## monoclinic Cu2ZnSiTe3S (space group Cm)
perturbation theory (r2SCAN) results
electronic permittivity, as AMSET was given it: 9.9

## SiTe2 (space group P21/c), temperature: 900, bands: hse06, carriers: electrons, doping: 19
perturbation theory (r2SCAN) results
electronic permittivity, as AMSET was given it: 6.8

## Rb2Na2Sn2Sb2BrCl (space group P-3m1)
perturbation theory (r2SCAN) results
electronic permittivity, as AMSET was given it: 7.0

## GaSi2AsTe6 (space group R3), temperature: 600, bands: hse06, carriers: holes, doping: 19
perturbation theory (r2SCAN) results
electronic permittivity, as AMSET was given it: 16.1

## orthorhombic In4S3 (space group Pnnm), temperature: 600, bands: hse06, carriers: holes, doping: 19
perturbation theory (r2SCAN) results
electronic permittivity, as AMSET was given it: 10.5

## monoclinic CaLa2C6 (space group P21/c), temperature: 900, bands: hse06, carriers: electrons, doping: 19
perturbation theory (r2SCAN) results
electronic permittivity, as AMSET was given it: 8.0

## FeSi2 (space group Cmce)
perturbation theory (r2SCAN) results
electronic permittivity, as AMSET was given it: 21.0

## In2S3 (space group I41/amd), temperature: 900, bands: hse06, carriers: holes, doping: 19
perturbation theory (r2SCAN) results
electronic permittivity, as AMSET was given it: 6.3

## rhombohedral ordered In0.5Ga0.5Te (space group R3m), temperature: 600, bands: hse06, carriers: electrons, doping: 19
perturbation theory (r2SCAN) results
electronic permittivity, as AMSET was given it: 8.8

## tetragonal Ga2Te5 (space group P4/nnc), temperature: 600, bands: hse06, carriers: holes, doping: 19
perturbation theory (r2SCAN) results
electronic permittivity, as AMSET was given it: 13.2

## tetragonal Au4WO5 (space group I-4), temperature: 600, bands: hse06, carriers: holes, doping: 19
perturbation theory (r2SCAN+U) results
electronic permittivity, as AMSET was given it: 4.9

## cubic PtSiS (space group P213), temperature: 900, bands: hse06, carriers: holes, doping: 19
perturbation theory (r2SCAN) results
electronic permittivity, as AMSET was given it: 14.1

## cubic LiTiPdIn (space group F-43m), temperature: 600, bands: hse06, carriers: holes, doping: 19
perturbation theory (r2SCAN) results
electronic permittivity, as AMSET was given it: 23.8

## Ga3PTe3 (space group Cc), temperature: 900, bands: hse06, carriers: holes, doping: 19
perturbation theory (r2SCAN) results
electronic permittivity, as AMSET was given it: 10.5

## monoclinic ordered Sn0.5Ge0.5Se (space group Cm), temperature: 900, bands: hse06, carriers: holes, doping: 19
perturbation theory (r2SCAN) results
electronic permittivity, as AMSET was given it: 22.5

## triclinic NaAlSn5 (space group P1), temperature: 900, bands: hse06, carriers: electrons, doping: 19
perturbation theory (r2SCAN) results
electronic permittivity, as AMSET was given it: 16.5

## triclinic AgAu3O6 (space group P1), temperature: 900, bands: hse06, carriers: electrons, doping: 19
perturbation theory (r2SCAN) results
electronic permittivity, as AMSET was given it: 9.4

## Pt2SnSiSe2 (space group P21), temperature: 900, bands: hse06, carriers: holes, doping: 19
perturbation theory (r2SCAN) results
electronic permittivity, as AMSET was given it: 18.2

## BiSiTe3 (space group R-3), temperature: 600, bands: hse06, carriers: holes, doping: 19
perturbation theory (r2SCAN) results
electronic permittivity, as AMSET was given it: 13.1

## rhombohedral LaCo4Sn3Sb9 (space group R3), temperature: 300, bands: hse06, carriers: electrons, doping: 19
perturbation theory (r2SCAN) results
electronic permittivity, as AMSET was given it: 33.4

## Sn2SeS (space group Pmc21), temperature: 900, bands: hse06, carriers: holes, doping: 19
perturbation theory (r2SCAN) results
electronic permittivity, as AMSET was given it: 13.9

## orthorhombic Ba2ZrTe2Se2 (space group Pbam), temperature: 900, bands: hse06, carriers: electrons, doping: 19
perturbation theory (r2SCAN) results
electronic permittivity, as AMSET was given it: 7.6

## Ru2HfSi (space group Fm-3m), temperature: 600, bands: hse06, carriers: holes, doping: 19
perturbation theory (r2SCAN) results
electronic permittivity, as AMSET was given it: 26.5

## NaAgIn2Se4 (space group R-3m), temperature: 600, bands: hse06, carriers: holes, doping: 19
perturbation theory (r2SCAN) results
electronic permittivity, as AMSET was given it: 8.8

## orthorhombic CsSbTeO6 (space group Imma), temperature: 300, bands: hse06, carriers: electrons, doping: 19
perturbation theory (r2SCAN) results
electronic permittivity, as AMSET was given it: 3.6

## HfI2 (space group P63/mmc), temperature: 600, bands: hse06, carriers: electrons, doping: 19
perturbation theory (r2SCAN) results
electronic permittivity, as AMSET was given it: 10.8

## wurtzite GaAs, temperature: 300, bands: hse06, carriers: electrons, doping: 18
perturbation theory (r2SCAN) results
electronic permittivity, as AMSET was given it: 11.1

## orthorhombic Cs2BiVO6 (space group Pnma), temperature: 900, bands: hse06, carriers: electrons, doping: 19
perturbation theory (r2SCAN) results
electronic permittivity, as AMSET was given it: 3.2

## BaSn7S8 (space group Cm), temperature: 600, bands: hse06, carriers: holes, doping: 19
perturbation theory (r2SCAN) results
electronic permittivity, as AMSET was given it: 9.5

## cubic Sn3As3P (space group I213), temperature: 900, bands: hse06, carriers: holes, doping: 19
perturbation theory (r2SCAN) results
electronic permittivity, as AMSET was given it: 14.6

## AgCuMgGeTe4 (space group I-4), temperature: 900, bands: hse06, carriers: electrons, doping: 19
perturbation theory (r2SCAN) results
electronic permittivity, as AMSET was given it: 11.1

## monoclinic AgScTe2 (space group C2/m)
perturbation theory (r2SCAN) results
electronic permittivity, as AMSET was given it: 10.6